Computed values

RPBE predicts that CdMg7 (P-6m2) has a bulk modulus of 36 GPa.
LDA predicts that CuAu-ordered Ga2PAs (P-4m2) has a bulk modulus of 84 GPa.
PET-OMat-S (machine-learned potential) predicts that CdHgZnSe3 (No. 20) has a bulk modulus of 47 GPa.
GFN1-xTB (tight binding) gives PbSi2N4 (No. 122) a bulk modulus of 135 GPa.
PET-OMAD-S (machine-learned potential) predicts that ZrTaAl2 (No. 123) has a bulk modulus of 132 GPa.
LDA predicts that In2GaAs3 (No. 156) has a bulk modulus of 63 GPa.
GGA-PBE gives body-centered cubic Li a bulk modulus of 14 GPa. When Li (Im-3m) is measured, the bulk modulus is 12 GPa (bcc).
MACE-MPA-0 (machine-learned potential) gives Al2Sc3N5 (No. 12) a bulk modulus of 220 GPa.
GGA-PBEsol predicts that AuIn2 (No. 164) has a bulk modulus of 53 GPa.
GGA-PBEsol gives TaSF2 (No. 123) a bulk modulus of 118 GPa.
GGA-PBE predicts that GaP (No. 216) (on the lattice of InP) has a bulk modulus of 18 GPa. Measurements on unstrained GaP (cubic, F-43m) find a bulk modulus of 89 GPa.
GFN1-xTB (tight binding) gives MoSSe (No. 164) (remark: doubtful: it relaxed to a cell whose proportions differ from the given one's by over 8%) a bulk modulus of 47 GPa.
PET-OMAD-S (machine-learned potential) predicts that ZrMoN2 (No. 164) (P-3m1 order with 8% unlike pairs) has a bulk modulus of 280 GPa.
SevenNet-l3i5 (machine-learned potential) gives Co9Pt2Pd (P4/mmm) a bulk modulus of 193 GPa.
SevenNet-0 (machine-learned potential) gives TiWSi4 (No. 38) a bulk modulus of 172 GPa.
SevenNet-l3i5 (machine-learned potential) gives IrCoAl2 (No. 123) a bulk modulus of 216 GPa.